Calculated properties

Sc2GaN3 (Immm); DFT (PBEsol) (remark: without LO-TO splitting); maximum zone-center phonon frequency (no LO-TO splitting) 595 1/cm